Computed values

1. YbB2O4 in Pbcn: DFT-r2SCAN density of states at the Fermi energy 0.092 per eV per atom